rev-vdW-DF2 gives Pt(CH2CHCH2)(CH2CHCH) adsorbed on Pt(111) a Bader net charge Q_ads of 0.22 e, a Δφ on adsorption at 1.29 nm² per adsorbate of -1.25 eV and a highest unscaled harmonic adsorbate frequency ω_max of 3114 cm⁻¹.